Calculations on a Se vacancy decorated with N near the amorphous Al₂O₃/monolayer WSe₂ interface (1.6 Å from interface 1 in monolayer WSe₂) with TASK (remark: one site in one model; includes a wider rearrangement of the stack; the same calculation in HSE06 missed its lab check) yield a (0/-1) charge transition level above the VBM of monolayer WSe₂ of 0.47 eV.